Simulation summary

We ran rev-vdW-DF2//r²SCAN+rVV10 on the etch step (*Si)2(*SiH)SnF + HF(g) + H2O(g) → (*Si)(*SiH)SnF2 + *SiH + H2O(g) (HF breaking the Sn-Si back bond, with H2O as the proton's relay; Sn in place of the reacting Si atom) on H-terminated Si(100)-(2×1), one H per dimer atom (1.18 nm² surface cell) (remark: r2SCAN+rVV10 missed its lab check on barriers) and found that its E_a from the adsorbed state is 1.51 eV, its transition state energy with respect to the separated reactants is 0.46 eV and its transition-state energy relative to the adsorbed products is 0.98 eV.
We ran rev-vdW-DF2//r²SCAN+rVV10 on the etch step (*O)3Si(OH) + HF(g) → (*O)3SiF + H2O(g) (HF replacing OH) on amorphous SiO2 with 2.1 OSiMe3 and 2.1 OH per nm² (at the Si that starts bonded to O at 1.60, O at 1.61, O at 1.62 and O at 1.65 Å, whose 1.62 Å bond breaks, 1.45 nm² cell) (remark: r2SCAN+rVV10 missed its lab check on barriers; one patch of a glass that a learned potential made; one site of one small amorphous model) and found that its E_a (from the adsorbed state) is 1.06 eV, its TS energy relative to isolated reactants is 0.57 eV and its backward activation energy E_a,b (adsorbed products as reference) is 1.21 eV.
We ran r²SCAN+rVV10 on the etch step (*N)2SiF2 + COF2(g) → (*N)SiF3 + *N(COF) (COF2 breaking the Si-N back bond; once the site has reacted with 1 HF; the site also has a dative bond to *NH2) on NH2/NH-terminated β-Si3N4(0001) (6.0 NH2/nm², 6.0 NH/nm²) (1.50 nm² surface cell) (remark: this method missed its lab check on barriers) and found that its E_a (from the adsorbed state) is 1.14 eV, its TS energy relative to isolated reactants is 0.66 eV and its E_a (reverse) is 0.85 eV.
We ran r²SCAN+rVV10 on the reaction SiCl2(g) + H* → SiHCl2* (insertion in a surface bond) at a surface Si atom on H-terminated Si0.75Ge0.25(001)-(2×1) at the in-plane lattice parameter of Si (−1.0% strain) (2.36 nm² surface cell) (remark: not checked against measurements; one random arrangement of the alloy) and found that its E_a from the adsorbed state is 0.57 eV, its E_TS relative to separated reactants is -0.07 eV, its energy barrier of the reverse step is 1.96 eV and its effective energy barrier (largest climb from any state to any later state on the path) is 0.57 eV.